Compound; Space group; Case; Theory; Remark; Result
CdZn2STe2; Imm2; (010) surface, 12.8 Å film; r²SCAN; -; surface energy 0.35 J/m²
Pt2Cu3; P42/m, No. 84; Au_Pt, substituted fraction x = 1/12; HSE; -; substitution energy 0.17 eV
cubic NbC; -; Cd_Nb, substituted fraction x = 1/16; GGA-PBEsol; -; density of states within about 0.4 eV of the Fermi level 0.370 states/eV per atom
Ti3Ta3C4Si2; P-3m1; neutral Si vacancy, 48-atom cell, from the pure elements; r²SCAN; -; formation energy 1.77 eV
(110) Sc2NiAg surface; P4/mmm, No. 123; 4.5 Å thick film; r2SCAN+rVV10; -; surface energy 1.38 J/m²
Mg12Zn2AlGa; P4/mmm, No. 123; -; PET-OMat-S (machine-learned potential); -; formation energy -0.03 eV per atom
CrGaF4; C2/c, No. 15; Pb_Ga, substituted fraction x = 1/6; r²SCAN; -; "net spin moment of the cell 19 μB; largest spin moment on one atom 2.719 μB"
GdSI; Pmmn, No. 59; sheet, 2-layer stack; rVV10+SOC; -; ionization energy 6.35 eV
(11-20) YCuS2 surface; P3m1, No. 156; 3.9 Å thick film; vdW-DF-cx; doubtful: it includes the strain energy of another functional's geometry; surface energy 0.83 J/m²
TiPt4S3Se7; P3m1, No. 156; As_S (site 1 of 3), substituted fraction x = 1/9; BEEF-vdW; -; density of states within about 0.4 eV of the Fermi level 0.255 states/eV per atom
Zr2TiVS8; P-3m1; -; BEEF-vdW; -; largest spin moment on one atom 1.185 μB
YMn2Si; R3m; (11-20) surface, 7.7 Å film; r²SCAN; doubtful: it includes the strain energy of another functional's geometry; surface energy 1.48 J/m²
PdCuZnAl; -; (110) film, ca. 11 Å thick, outermost aluminum exchanged for gallium; BEEF-vdW; -; calculated band gap 0.00 eV
BaSrFe2O6; P4/mmm, No. 123; neutral V_Sr, calculated in a cell of 40 atoms; r²SCAN; -; "mean outward shift of the defect site's first shell of neighbours 0.056 Å; largest shift of a host atom 0.063 Å"
Y2GeSb; -; (001) film, ~8 Å thick, indexed on the ordered crystal's axes; GGA-PBEsol; -; work function 3.64 eV
HfFe5; F-43m, No. 216; neutral C_i, calculated in a cell of 24 atoms; HSE; -; "density of states within about 0.4 eV of the Fermi level 0.232 states/eV per atom; spin polarisation near the Fermi level 18.43 %; net spin moment of the cell 50.4 μB; largest spin moment on one atom 3.264 μB"
CaMg2Cu2; I4/mmm; (100) surface, 6.2 Å film; PET-MAD-S 1.6 (machine-learned potential); -; surface energy 0.93 J/m²
BaAuAl2Ge; I4mm, No. 107; As_Ge, substituted fraction x = 1/5; GGA-PBEsol; -; density of states within about 0.4 eV of the Fermi level 0.324 states/eV per atom
LaCuO3; R-3c, No. 167; Cl_O, substituted fraction x = 1/24; GGA-PBEsol; doubtful; substitution energy 2.03 eV
w-BN; -; F_N, substituted fraction x = 1/36; r2SCAN+D4; -; substitution energy 7.15 eV
Cu3Ge; P63/mmc; -; GGA-PBEsol; -; density of states within about 0.4 eV of the Fermi level 0.271 states/eV per atom
Pt3AuZn2; P4/mmm; neutral Pt vacancy (next to 4 Pt and 8 Zn), 24-atom cell; r²SCAN; -; "mean outward shift of the defect site's first shell of neighbours -0.017 Å; largest shift of a host atom 0.080 Å"
Sc6InGa; P4/mmm, No. 123; neutral V_Sc (next to 4 In and 8 Sc), 32-atom simulation cell, with respect to the elemental phases; r²SCAN; -; formation energy 1.39 eV
D019 Fe3Ga; -; Pt_Fe, 5.56% Pt doping; GGA-PBEsol; -; "density of states within about 0.4 eV of the Fermi level 0.777 states/eV per atom; spin polarisation near the Fermi level -15.31 %; net spin moment of the cell 37.48 μB; largest spin moment on one atom 2.314 μB"